formula, system, theory, remark, result
bare (010) surface of α-MoO3, "ligand transfer O* + Hhfac → O-H* + hfac*, which hands hfac to a top Mo atom (originally bonded to 6 O), surface unit cell of 1.29 nm²", r2SCAN+rVV10, a surface atom is also pulled from its site; the slab may be too thin, "zero-point contribution to the reaction energy, referenced to the separated reactants and taken to the product -0.07 eV"
bare Si(001)-2×1 surface, "reaction SbH3(g) → SbH2* + H* (dissociative adsorption) at neighbouring atoms of two dimers in one row (bare Si and bare Si), surface cell area 2.36 nm²", r2SCAN+rVV10, "a state with two lone dangling bonds may have a lower, spin-polarized form", "ΔE_ZPE of the product state, referenced to the separated reactants 0.08 eV"
otherwise H-terminated Ge(001)-(2×1), "reaction Ge2H6(g) → GeH3* + GeH3* (dissociative adsorption; GeH3 goes to the Ge atom and GeH3 to the Si atom) at the two atoms of one dimer (bare Ge and bare Si), surface cell area 2.56 nm²", r2SCAN+rVV10, other bonds change too; the product isn't quite the equation's, "ΔE_ZPE of the product state, referenced to the separated reactants -0.03 eV"
amorphous SiO2 surface bearing 4.1 OH groups per nm², "reaction O-H* + O-W(NtBu)2(NMe2)* → (O)2W(NtBu)2* + HNMe2 (later ligand exchange; following O-H* + W(NtBu)2(NMe2)2 → O-W(NtBu)2(NMe2)* + HNMe2; the grafted W is bonded to one O of the surface), surface cell area 1.45 nm²", r2SCAN+rVV10, may be largely strain; one patch of a glass that a learned potential made, zero-point energy correction to the reaction energy to the separated products -0.03 eV
"stepped 4H-SiC(000-1) surface with bilayer steps, H-terminated except at the reaction site", "reaction H2O(g) → OH* + H* (dissociative adsorption; OH goes to the Si atom and H to the C atom) at an atom of a step's edge and the lower terrace's nearest (bare Si and bare C), surface cell area 2.62 nm²", r2SCAN+rVV10, -, "ΔE_ZPE of the product state, referenced to the separated reactants 0.14 eV"
bare Rh(111), "etch step HBr(g) → Br (on 3 Rh) + H (on 3 Rh) (HBr breaking its H-Br bond), 0.99 nm² cell", r2SCAN+rVV10, r2SCAN+rVV10's magnetism here may be an artefact, "zero-point contribution to the reaction energy, referenced to the separated reactants and taken to the product 0.02 eV"
bare Ir(111), "reaction InMe3 → InMe2* + Me* (dissociative adsorption), 1.02 nm² cell", r2SCAN+rVV10, -, "ΔE_ZPE of the product state, referenced to the separated reactants 0.05 eV"
"hydroxylated monoclinic HfO2(-111), with 2.3 terminal OH and 2.3 bridging OH per nm²", "reaction OH* + MeSO3H → O3SMe* + H2O (surface group's replacement), 1.31 nm² cell", r2SCAN+rVV10, -, zero-point energy correction to the reaction energy from the separated reactants to the separated products -0.05 eV
phosphosilicate glass (PSG) with P:Si = 1:8 (Si32P4O74 model), "reaction Si-O + HBr → Si-Br + H-O of one molecule with one Si-O bond, breaking one 1.63 Å bond, chosen for its low saddle-point energy, between an attacked Si with 4 O ligands and a leaving O linking 2 Si at an angle of 126°", r2SCAN+rVV10, the glass is a bond-switching model; the attacked bond doesn't fully break, ZPE correction to the reaction energy (from the gas-phase molecule and pristine glass) 0.14 eV
"AlN(0001), with NH2 on three in four of the top Al atoms and NH3 on the rest", "etch step *Al + *NH2 + HI(g) → *Al-I + NH3(g) (HI turning NH2 into NH3), 1.00 nm² cell", r2SCAN+rVV10, other bonds change too; the polar slab has an unscreened field, zero-point energy correction to the reaction energy from separated reactants to separated products 0.06 eV
fluorinated bixbyite Y2O3(111) surface with 3.1 bridging F/nm², "etch step HBr(g) → Br (on 3 Y) + H (on 1 O) (HBr splitting its H-Br bond, starting over Y and O), 1.94 nm² supercell", r2SCAN+rVV10, -, vibrational zero-point correction to the product energy with respect to the infinitely separated reactants 0.15 eV